Calculated properties

Q: What does r2SCAN meta-GGA give for Al-site vanadium in elpasolite AlF6NaRb2 (Fm-3m, No. 225) (1 in 4) (remark: doubtful: the run may have ended in a false, metastable or unconverged electronic or spin state)?
A: The energy of substitution is 2.81 eV.

Task: estimate the BLYP+D3 result for Si-site Zn (site 1 of 2) in α-N4Si3 (P31c, No. 159) (1 in 12) (remark: doubtful: it includes the strain energy of another functional's geometry).
Answer: energy of substitution 5.69 eV